At the DFT-r2SCAN level, S substituting for F in RbCl2F (Cm) (1 in 9) shows a net spin moment of the cell of 1 μB and a largest spin moment on one atom of 0.396 μB. According to r²SCAN+rVV10, a neutral Mg-on-Ni antisite in MgNiF5 (C2/c) (28-atom cell) (remark: not the ground state) has a net spin moment of the cell of 2 μB and a largest spin moment on one atom of 0.664 μB.